DFT results

Compound  Case  Method  Result
gaseous Ni(CO)2  name: dicarbonylnickel  ωB97X-D3(BJ)  stockholder (Hirshfeld) charge on Ni 0.01 e; net Hirshfeld charge of each carbonyl (CO) ligand -0.01 e
gaseous Ni(CO)2(N2)⁺  doublet, cation of: dicarbonyl(dinitrogen)nickel  ωB97X-D3(BJ)  stockholder (Hirshfeld) charge on Ni 0.31 e; net Hirshfeld charge of each carbonyl (CO) ligand 0.25 e; Hirshfeld charge on the dinitrogen ligand 0.20 e; Hirshfeld spin population ρ_spin(Ni) 0.94; spin population of each coordinated CO from Hirshfeld analysis 0.02; Hirshfeld spin population on the dinitrogen ligand 0.02
gaseous NiCl2(py)⁻  doublet, anion of: dichloro(pyridine)nickel  ωB97X-D3(BJ)  stockholder (Hirshfeld) charge on Ni -0.05 e; Hirshfeld net atomic charge on each chlorine -0.48 e; Hirshfeld charge on the pyridine ligand 0.03 e; Hirshfeld spin population ρ_spin(Ni) 0.94; Hirshfeld ρs per Cl atom 0.02; Hirshfeld spin population on the pyridine ligand 0.02
gaseous Ni(CO)(PH3)  name: carbonyl(phosphine)nickel  ωB97X-D3(BJ)  stockholder (Hirshfeld) charge on Ni -0.15 e; q_Hirshfeld(CO) -0.07 e; net Hirshfeld charge of the phosphine fragment 0.21 e